Calculated properties

When the O atom (of those within 4 Å) whose 1s level changes most at an O vacancy (charge +2) in amorphous indium-gallium oxide (3:1 In:Ga) is calculated with HSE06 on r2SCAN geometries (remark: such values missed their lab check; a learned potential made the glass; some sites include a lasting rearrangement of the glass), the mean magnitude of the ¹⁷O quadrupolar coupling constant C_Q over 16 sites is 3.86 MHz, the ¹⁷O NMR quadrupolar coupling magnitude abs(C_Q), lowest of 16 sites is 1.97 MHz, the max abs(C_Q) of ¹⁷O over 16 sites is 6.25 MHz, the ¹⁷O NQCC (C_Q) magnitude scatter (1σ, N = 16 sites) is 1.44 MHz, the mean abs(C_Q) of ¹⁷O bonded to 2 In and 1 Ga (5 sites) is 5.01 MHz and the mean abs(C_Q) of ¹⁷O bonded to 3 In and 1 Ga (4 sites) is 2.46 MHz.
When an O atom (bonded to 2 In and 1 Ga at 1.92 to 2.23 Å) in amorphous mixed oxide of indium, gallium and zinc in the atomic proportions 10:1:1 (non-defective cell, melt-quench realization 3) is calculated with HSE06 on r2SCAN geometries (remark: such values missed their lab check; a learned potential made the glass), the ¹⁷O C_Q is 5.29 MHz.
When the gas-phase dissociation Ta(NH2) → Ta + NH2 is calculated with CCSD(T)//ωB97X-D3(BJ) (remark: not checked against measurements; an atom's spin-orbit lowering may be too small), the ΔE_diss(0 K) is 3.90 eV.
When orthorhombic Ba3Sn5 (Cmcm) (r2SCAN cell and atomic positions, with c > a > b) is calculated with r2SCAN + Boltzmann transport with a constant mean free path (remark: this method missed its lab check; the bands' parts of the mean Hall coefficient nearly cancel, so unequal scattering could change even its sign), the ordinary R_H at 295 K (H ∥ a, low-field limit, negative if electron-like) is 3.59 ×10⁻¹⁰ m³/C, the ordinary R_H (B ∥ b, B → 0, 295 K) is 8.81 ×10⁻¹⁰ m³/C, the ordinary part of the weak-field Hall coefficient at 295 K for H//c (R_H < 0 if electron-like) is -2.13 ×10⁻¹⁰ m³/C and the direction-averaged initial slope dρ_H/dB of the ordinary Hall resistivity at 295 K (negative if electron-like) is 3.43 ×10⁻¹⁰ m³/C.
We ran CCSD(T)//ωB97X-D3(BJ) on the gas-phase dissociation GaClBr2 → GaClBr + Br (remark: not checked against measurements) and found that its ΔE_diss(0 K) is 3.54 eV.
When cyclo[CH2CH2CHCHCH]* → CpH* + H* on Ir(111) is calculated with optB88-vdW//rev-vdW-DF2 (remark: the same calculation in rev-vdW-DF2 missed its lab check), the reaction barrier measured from the adsorbed reactant is 0.48 eV.
We ran non-spin-polarized r2SCAN+rVV10//rev-vdW-DF2 in VASP on the reaction AlH(CH3)Cl* → AlHCl* + CH3* on Al3Ti(110) (remark: the same calculation in rev-vdW-DF2 missed its lab check; these minima needn't be the lowest) and found that its intrinsic forward barrier from the minimum immediately before the transition state is 0.613 eV and its barrier of the reverse reaction from the nearest minimum on the product side of the transition state is 0.168 eV.
When a C atom (bonded to O and Co, and to Ti of the surface) of intact adsorbed CoCp(CO)2 on clean TiN(100) surface (adsorption density 0.86 nm⁻²) is calculated with r2SCAN ΔSCF on r2SCAN+rVV10 geometries (remark: not checked against measurements; partly dissociated, with a bond stretched by over 18%), the C 1s binding energy shift vs. C bound to O and Co in gaseous CpCo(CO)2 (adsorbate-free surface's work function added) is -4.17 eV, the initial-state part of the C 1s shift (relative to C bonded to O and Co in gaseous CoCp(CO)2, after adding the adsorbate-free surface's work function) is -1.29 eV and the final-state (screening) part of the C 1s shift (relative to C bonded to O and Co in gaseous CoCp(CO)2, after adding the adsorbate-free surface's work function) is -2.88 eV.
When Ru(PF3) adsorbed on Ru(0001) precovered with 5.9 CO per nm² (1.02 nm² cell) is calculated with rev-vdW-DF2 (remark: this method missed its lab check on clean surfaces), the E_f (vs. Ru(s), HF(g), PH3(g), H2(g)) is -1.48 eV.
We ran PW6B95-D3(BJ)//ωB97X-D3(BJ) on the gas-phase silylation NiCp2 + SiH4 → Ni(SiH3)Cp + CpH (remark: not checked against measurements) and found that its TS enthalpy relative to isolated reactants (triplet surface, T = 298 K) is 163.7 kJ mol⁻¹.
We ran r2SCAN-D4//ωB97X-D3(BJ) on OsO4 → OsO3 + O (gas phase) (remark: not checked against measurements) and found that its ΔE_diss(0 K) is 5.09 eV.
When Mo(CH3NCH2)(N(CH3)2)3 adsorbed on Si-terminated tetragonal MoSi2(112) is calculated with RPBE//rev-vdW-DF2 (remark: the same calculation in rev-vdW-DF2 missed its lab check), the E_f (vs. Mo(s), CH4(g), NH3(g), H2(g)) is 10.81 eV.
We ran r²SCAN on missing oxygen atom in amorphous In-Ga-Zn oxide with In, Ga and Zn in the atomic ratio 5:1:3 (E_F at the CBM, referenced to ½O2) (remark: a learned potential made the glass; not checked against measurements) and found that its sample-to-sample standard deviation of the sum of the lowest formation energy and the long-range migration barrier, charge state +2 is 0.22 eV.
We ran transition-state theory on r2SCAN+rVV10 on the reaction C6H11O* + H2 → C6H12O + H* at a full inhibitor layer of 3-hexyne (bound by hexyne + H* → C6H11*; 3.0 per nm²) on hydroxylated m-ZrO2(-111) with 4.5 bridging OH/nm² (supercell area 1.33 nm², p_gas = 10 Pa) (remark: this method missed its lab check on layers' densities and losses; a higher saddle may lie on the way) and found that its log10 of the site-normalized net reaction rate in s⁻¹ at 150 °C, with competing channels neglected is -17.5, its log10 of the site-normalized net reaction rate in s⁻¹ at 250 °C, with competing channels neglected is -12.5, its log10 of the site-normalized net reaction rate in s⁻¹ at 350 °C, with competing channels neglected is -9.2 and its log10 of the site-normalized net reaction rate in s⁻¹ at 450 °C, with competing channels neglected is -7.3.
We ran r2SCAN + Boltzmann transport with electron-phonon scattering on B20 PdAl (remark: this method missed its lab check on Hall coefficients for a constant mean free path) and found that its initial slope dρ_H/dB of the ordinary Hall resistivity at 295 K (negative if electron-like) is 0.893 ×10⁻¹⁰ m³/C and its lattice-scattering-limited Hall mobility at 295 K is 6.8 cm² V⁻¹ s⁻¹.
We ran r2SCAN on HSE06 geometries on a vacancy–Ge defect pair (V(Ga)–Ge(Ga)) in monoclinic gallium oxide (charge -1, spin 1/2, on the Ga site with 4 O at a mean 1.84 Å and the Ga site with 4 O at a mean 1.84 Å, about Cs symmetry, nucleus: O with 3 Ga at 1.84 to 1.96 Å, 2.47 Å from the atom with the most spin) (remark: this charge is never the stable one; in a test radical the isotropic part was over 25% off the all-electron value) and found that its isotropic ¹⁷O HFCC is -9.35 MHz and its electron–nuclear dipolar coupling constant T for ¹⁷O (A∥ = A_iso + 2T) is -9.81 MHz.
When a C atom (in C8H10O2Ru; bonded to 3 H and C; one of 2 alike) of the adsorbed product of the step Ru(dmbd)(CO)3 → Ru(dmbd)(CO)2* + CO* (dmbd = 2,3-dimethylbutadiene) on pristine Mo(110) (adsorption density 0.89 nm⁻²) is calculated with r2SCAN ΔSCF on r2SCAN+rVV10 geometries (remark: not checked against measurements; the product may have lower forms; a charge-transfer final state, so the main line may lie higher), the core-level C 1s binding-energy shift (relative to C bonded to 3 H and C in gaseous Ru(dmbd)(CO)3, after adding the adsorbate-free surface's work function) is -1.44 eV and the final-state (screening) part of the C 1s shift (relative to C bonded to 3 H and C in gaseous Ru(dmbd)(CO)3, after adding the adsorbate-free surface's work function) is -1.59 eV.
We ran HISS on regular O atom near the a-HfO2/a-InGaZn4O7 interface (5.5 Å into the amorphous HfO2 from interface 2, total charge +1, reaction: among the atoms of O-H, a step that breaks O-H, O-Hf, Hf-H and Hf-O and forms Ga-O, O-Hf, O-Hf, Hf-O, Hf-O, Hf-O and O-H) (remark: one path at one site in one model; a more direct path may be much lower; an end point may not be fully relaxed; not checked against measurements) and found that its ΔE‡ (forward) is 0.28 eV and its energy of the transition state relative to the final state is 1.62 eV.
We ran DLPNO-CCSD(T)/CBS//B3LYP-D4 plus ωB97M-V/SMD solvation on aqueous B-O scission with OH⁻ as the etching species (B(OH)2-OB(OH)2 cluster for B2O3) (1 M etchant, 3 more waters treated explicitly, associative channel, distinct from the lowest-lying path found) (remark: this method missed its lab check) and found that its Gibbs energy of activation at 25 °C taken as the largest increase from the reactants or any preceding minimum is 46.3 kJ mol⁻¹.
When a Ga atom (bonded to 4 O; 2.38 Å from the defect) at interstitial H (charge +1; as a hydroxyl; nearest metals Ga at 2.4 Å, Ga at 2.4 Å, Zn at 2.4 Å, Ga at 2.7 Å and Zn at 2.8 Å) in amorphous mixed oxide of indium, gallium and zinc in the atomic proportions 1:2:1 is calculated with r²SCAN (remark: such values missed their lab check; a learned potential made the glass), the C_Q(⁷¹Ga) is 19.7 MHz and the asymmetry η_Q of the quadrupole coupling tensor is 0.51.
When an isolated pair of neutral Na and Mg atoms (lowest electronic state found, classical scattering by the repulsive part of the potential, by centre-of-mass energy) is calculated with scalar-relativistic Hartree-Fock (remark: not checked against measurements), the elastic momentum-transfer cross section Q_m at 100 eV is 2.32 Å², the elastic momentum-transfer cross section Q_m at 300 eV is 1.27 Å², the elastic momentum-transfer cross section Q_m at 1000 eV is 0.500 Å² and the elastic momentum-transfer cross section Q_m at 3000 eV is 0.199 Å².
When a surface Ru atom (bonded to 6 Al and 4 Ru, and to Xe of the adsorbate; level with the adsorbate-free surface's top heavy atom) beside reacted XeF2 (split into Xe (on Ru), F (on Al) and F (on Al and Ru)) on bare RuAl(110) (coverage 1.00 per nm²) is calculated with RPBE ΔSCF on r2SCAN+rVV10 geometries (remark: its lab check passed, but had no case like this; its calibration, in a metal, may not carry over; other products may be lower), the E_B(Ru 3d5/2) (E_F = 0, calibrated to one experimental line) is 278.62 eV.
We ran PBEsol ΔSCF on r2SCAN+rVV10 geometries on a Hf atom (in C3H12HfN3; bonded to 3 N, and to 2 N of the surface) of the adsorbed product of the step N-Hf(NH2)(NEtMe)2* + NH3 → N-Hf(NH2)2(NEtMe)* + HNEtMe (earlier: Hf(NEtMe)4 binds at N-H and loses NEtMe as HNEtMe, then NH3 replaces the grafted group's NEtMe with NH2, releasing HNEtMe) on β-Si3N4(0001) with 6.0 NH2 and 6.0 NH per nm² (coverage 0.67 per nm²) (remark: not checked against measurements; the product may have lower forms; less sure for a transition metal in a compound) and found that its Hf 4f7/2 core-level shift (CLS) referenced to Hf coordinated by 4 N in the free Hf(NEtMe)4 molecule is -0.79 eV.
We ran HSE06 on r2SCAN geometries on a Ga atom (bonded to 4 O; 3.35 Å from the defect) at an O vacancy holding two H (charge 0; as two H on metals; the missing O was bonded to 1 Ga and 2 Zn; nearest metals Zn at 1.7 Å, Ga at 2.2 Å, Zn at 2.6 Å, Zn at 3.3 Å and Ga at 3.7 Å) in a-InGaZnO4 at a low density of 5.53 g/cm³ (remark: such values missed their lab check; a learned potential made the glass; includes a lasting rearrangement of the glass) and found that its C_Q(⁷¹Ga) is -13.6 MHz.